Computed values

formula & functional & shortest interatomic distance across the interface [Å] & interfacial dipole [eV] \\
\hline
LiO(0001) covered by Hf(0001) & r²SCAN+rVV10 & 1.98 & 1.66 \\